* amorphous SiO2 with 4.1 OH per 100 Å² of surface, reaction O-H* + TiBr4 → O-TiBr3* + HBr at a full inhibitor layer of (dimethylamino)trimethylsilane (bound by SiMe3(NMe2) + H* → SiC3H9* + C2H7N; 2.8 per nm²), less one molecule per cell,, 1.45 nm² cell, gas at 10 Pa: transition-state theory on r2SCAN+rVV10 (remark: not checked against measurements; one patch of a glass that a learned potential made; the slab has a lower form; with estimated vibrations) common logarithm of k_des in s⁻¹ for the volatile product at 400 °C 13.1, log10 of the reaction probability per impingement at T = 400 °C -6.4
* amorphous HfO2 with 6.7 OH per 100 Å² of surface, reaction O-H* + B2H6 → O-B2H5* + H2, 1.19 nm² cell, gas at 10 Pa: transition-state theory on ωB97M-V//r2SCAN+rVV10 (remark: not checked against measurements; one patch of a glass that a learned potential made; other bonds change too) common logarithm of k_des in s⁻¹ for the volatile product at 250 °C 13.0